compound	space group	system	functional	computed E_gap [eV]
LiLu2O3H	Immm, orthorhombic	-	DD-PBE0+SOC	3.8
BiSbAlS4Br	Cm	-1.6% biaxial strain in the (001) plane	mTASK	2.5